DFT results

Within DFT (PBE), RuCeSi (P4/nmm) is found to have a largest atom-resolved magnetic moment of 0.53 Bohr magnetons, a magnetisation μ0M of 0.00 T, a magnitude of the spin polarisation of the Fermi-level density of states of 0.0 % and a ferromagnetic stabilization energy relative to the lowest competing magnetic order of -4 meV per magnetic atom.

Pa₂SrO₆ (P-3m1) was studied in DFT (r2SCAN), where its crystal density equals 8.50 g/cm3, its formation energy with respect to competing phases equals -100 meV/atom and its cohesive energy of the solid equals 7.35 eV/atom.